Computed values

Task: estimate the ωB97M-V/SMD//B3LYP-D4 result for the first transition state in the aqueous oxidation of the Ge-Ge bond of GeH(GeH3)F-GeH3 (a cluster model of germanium) by H2O2 (3 further explicit waters, etchant at 1 mol/L, multistep oxidation; at this point: Ge-O forms and 2 H transfers).
Answer: Ge–Ge(leaving group) Wiberg bond index 0.96, IAO atomic charge at the Ge centre 0.58 e, IAO partial charge of the leaving germanium atom 0.24 e and Wiberg bond index (WBI) for the incipient Ge–O bond 0.43

Q: What does ωB97M-V/SMD//B3LYP-D4 give for the transition state in the aqueous oxidation of the Ge-Ge bond of GeH(GeH3)2-GeH3 (a cluster model of germanium) by peracetic acid (3 further explicit waters, etchant at 1 mol/L, one-step oxidation; at this point: 2 Ge-O bonds form, Ge-Ge breaks and O-O breaks) (remark: probably too high, as this functional overestimates saddles with a long O-O bond)?
A: The Ge–Ge(leaving group) Wiberg bond index is 0.72, the IAO atomic charge at the Ge centre is 0.12 e, the IAO partial charge of the leaving germanium atom is 0.37 e and the Wiberg bond index (WBI) for the incipient Ge–O bond is 0.21.

Q: What does ωB97M-V/SMD//B3LYP-D4 give for the second transition state in the aqueous oxidation of the Ge-Ge bond of GeH2(OH)-GeH3 (a cluster model of germanium) by H2O2 (3 further explicit waters, etchant at 1 mol/L, multistep oxidation; at this point: Ge-O forms, Ge-Ge breaks and O-O breaks)?
A: The Ge–Ge(leaving group) Wiberg bond index is 0.75, the IAO atomic charge at the Ge centre is 0.79 e and the IAO partial charge of the leaving germanium atom is 0.24 e.

Task: estimate the ωB97M-V/SMD//B3LYP-D4 result for the first intermediate in the aqueous cleavage of the Ge-Ge bond of GeHF2-GeH3 (a cluster model of germanium) by HF (3 further explicit waters, etchant at 1 mol/L, associative path; at this point: adduct).
Answer: Ge–Ge(leaving group) Wiberg bond index 0.94, IAO atomic charge at the Ge centre 1.15 e and IAO partial charge of the leaving germanium atom 0.26 e

Task: estimate the ωB97M-V/SMD//B3LYP-D4 result for the solute GeH$_{2}$(OH)-GeH$_{3}$ in liquid H2O (before the bond indicated by the dash is attacked).
Answer: Ge–Ge(leaving group) Wiberg bond index 0.96, IAO atomic charge at the Ge centre 0.71 e, IAO partial charge of the leaving germanium atom 0.25 e, highest occupied orbital eigenvalue ε$_{H}$ -9.608 eV and LUMO energy level (E$_{LUMO}$, potentially a diffuse state) 1.107 eV

Q: What does ωB97M-V/SMD//B3LYP-D4 give for the first transition state in the aqueous oxidation of the Ge-Ge bond of Ge(GeH3)(OH)2-GeH3 (a cluster model of germanium) by HOCl (3 further explicit waters, etchant at 1 mol/L, multistep oxidation; at this point: Ge-O forms and 3 H transfers)?
A: The Ge–Ge(leaving group) Wiberg bond index is 0.92, the IAO atomic charge at the Ge centre is 0.91 e, the IAO partial charge of the leaving germanium atom is 0.25 e and the Wiberg bond index (WBI) for the incipient Ge–O bond is 0.29.

Q: What does ωB97M-V/SMD//B3LYP-D4 give for aqueous Ge(GeH3)(SiH3)(OH)-GeH3 (before any attack on the bond shown by the dash)?
A: The Ge–Ge(leaving group) Wiberg bond index is 0.95, the IAO atomic charge at the Ge centre is 0.42 e, the IAO partial charge of the leaving germanium atom is 0.26 e, the highest occupied orbital eigenvalue ε$_{H}$ is -8.984 eV and the LUMO energy level (E$_{LUMO}$, potentially a diffuse state) is 0.911 eV.

Task: estimate the ωB97M-V/SMD//B3LYP-D4 result for the intermediate in the aqueous cleavage of the Ge-Ge bond of Ge(GeH3)3-GeH3 (a cluster model of germanium) by F⁻ (3 further explicit waters, etchant at 1 mol/L, direct path with no adduct; at this point: with the bond broken and a new group on the center).
Answer: Ge–Ge(leaving group) Wiberg bond index 0.07, IAO atomic charge at the Ge centre 0.41 e, IAO partial charge of the leaving germanium atom -0.33 e and bond order (Wiberg) of the new Ge–F linkage 0.47

Task: estimate the ωB97M-V/SMD//B3LYP-D4 result for the first intermediate in the aqueous cleavage of the Ge-Ge bond of Ge(GeH3)(OH)2-GeH3 (a cluster model of germanium) by NH2O⁻ (3 further explicit waters, etchant at 1 mol/L, associative path; at this point: adduct).
Answer: Ge–Ge(leaving group) Wiberg bond index 0.91, IAO atomic charge at the Ge centre 0.94 e and IAO partial charge of the leaving germanium atom 0.22 e

Q: What does ωB97M-V/SMD//B3LYP-D4 give for the third intermediate in the aqueous oxidation of the Ge-Ge bond of GeF3-GeH3 (a cluster model of germanium) by HO2⁻ (3 further explicit waters, etchant at 1 mol/L, multistep oxidation; at this point: adduct)?
A: The Ge–Ge(leaving group) Wiberg bond index is 0.90, the IAO atomic charge at the Ge centre is 1.45 e, the IAO partial charge of the leaving germanium atom is 0.25 e and the bond order (Wiberg) of the new Ge–O linkage is 0.72.

Q: What does ωB97M-V/SMD//B3LYP-D4 give for the transition state in the aqueous cleavage of the Ge-Ge bond of GeH2(GeH3)-GeH3 (a cluster model of germanium) by HF with HCl (3 further explicit waters, etchant at 1 mol/L, its parts already together, direct path with no adduct; at this point: Ge-F forms, Ge-Ge breaks and 2 H transfers)?
A: The Ge–Ge(leaving group) Wiberg bond index is 0.43, the IAO atomic charge at the Ge centre is 0.51 e, the IAO partial charge of the leaving germanium atom is -0.02 e and the Wiberg bond index (WBI) for the incipient Ge–F bond is 0.33.

Task: estimate the ωB97M-V/SMD//B3LYP-D4 result for the transition state in the aqueous oxidation of the Ge-Ge bond of Ge(GeH3)2(OH)-GeH3 (a cluster model of germanium) by H2O2 (3 further explicit waters, etchant at 1 mol/L, one-step oxidation; at this point: 2 Ge-O bonds form, Ge-Ge breaks, O-O breaks and 2 H transfers) (remark: probably too high, as this functional overestimates saddles with a long O-O bond).
Answer: Ge–Ge(leaving group) Wiberg bond index 0.64, IAO atomic charge at the Ge centre 0.55 e, IAO partial charge of the leaving germanium atom 0.34 e and Wiberg bond index (WBI) for the incipient Ge–O bond 0.25

Q: What does ωB97M-V/SMD//B3LYP-D4 give for the second transition state in the aqueous oxidation of the Ge-Ge bond of Ge(GeH3)3-GeH3 (a cluster model of germanium) by HO2⁻ (3 further explicit waters, etchant at 1 mol/L, multistep oxidation; at this point: Ge-O forms and O-O breaks)?
A: The Ge–Ge(leaving group) Wiberg bond index is 0.21, the IAO atomic charge at the Ge centre is -0.31 e, the IAO partial charge of the leaving germanium atom is 0.73 e and the Wiberg bond index (WBI) for the incipient Ge–O bond is 0.14.

Q: What does ωB97M-V/SMD//B3LYP-D4 give for the transition state in the aqueous oxidation of the Ge-Ge bond of Ge(GeH3)2(OH)-GeH3 (a cluster model of germanium) by peracetic acid (3 further explicit waters, etchant at 1 mol/L, one-step oxidation; at this point: 3 Ge-O bonds form, Ge-Ge breaks and O-O breaks) (remark: probably too high, as this functional overestimates saddles with a long O-O bond)?
A: The Ge–Ge(leaving group) Wiberg bond index is 0.68, the IAO atomic charge at the Ge centre is 0.50 e, the IAO partial charge of the leaving germanium atom is 0.35 e and the Wiberg bond index (WBI) for the incipient Ge–O bond is 0.26.

Q: What does ωB97M-V/SMD//B3LYP-D4 give for the first transition state in the aqueous cleavage of the Ge-Ge bond of Ge(GeH3)(OH)2-GeH3 (a cluster model of germanium) by water (helped by F⁻) (3 further explicit waters, etchant at 1 mol/L, direct path with no adduct; at this point: Ge-O forms, Ge-Ge breaks and H transfer)?
A: The Ge–Ge(leaving group) Wiberg bond index is 0.14, the IAO atomic charge at the Ge centre is 1.29 e, the IAO partial charge of the leaving germanium atom is -0.39 e and the Wiberg bond index (WBI) for the incipient Ge–O bond is 0.68.

Task: estimate the ωB97M-V/SMD//B3LYP-D4 result for the transition state in the aqueous cleavage of the Ge-Ge bond of GeH3-GeH3 (a cluster model of germanium) by HF (3 further explicit waters, etchant at 1 mol/L, direct path with no adduct; at this point: Ge-F forms, Ge-Ge breaks and 4 H transfers).
Answer: Ge–Ge(leaving group) Wiberg bond index 0.09, IAO atomic charge at the Ge centre 0.83 e, IAO partial charge of the leaving germanium atom -0.23 e and Wiberg bond index (WBI) for the incipient Ge–F bond 0.54